Calculated properties

With DFT-PBEsol, we obtain for CdEu$_3$O$_4$ in Pm-3m a density of states within about 0.2 eV of the Fermi energy of 0.922 states/eV per atom, a spin polarization near E$_F$ of 92.64 % and a maximum local spin moment of 6.653 μB. With DFT (LDA), we obtain for N$_2$TiW in P-6m2 a density of states within about 0.4 eV of the Fermi energy of 0.546 states/eV per atom. Calculations on SSiSr$_3$ in P3m1 (at 1 GPa) with WC yield a computed energy band gap of 0.59 eV. With DFT-HSE06, we obtain for a sheet of CuO (remark: doubtful: this k-mesh is coarse for a metal) a work function φ of 4.81 eV.